B3PAsSb (space group P3m1), -2.25% biaxial (0001) strain at constant perpendicular cell length by PBEsol (remark: without LO-TO splitting) → highest zone-center phonon 805 cm⁻¹